Calculated properties

When the reaction C2H4(g) → C2H4* (addition to dangling bonds; one C atom bonds to each site) at the two atoms of the upper terrace's last dimer (bare Si and bare Si) on otherwise hydrogen-covered silicon (001)-(2×1) surface with SB steps in the rebonded configuration (4.73 nm² cell) is calculated with r2SCAN+rVV10, the R_C–Si (product, shorter of two bonds formed) is 1.93 Å and the R_C–Si (product, longer of two bonds formed) is 1.94 Å.